formula	case	method	minimum H-Mo distance [Å]	Bader charge of the H solute [e]	normal expansion relative to the clean grain boundary [Å]
H at the bcc Mo Σ19(116)[1-10] STGB	interstitial, 1.63 solute atoms/nm²	r2SCAN meta-GGA	1.95	-0.54	0.05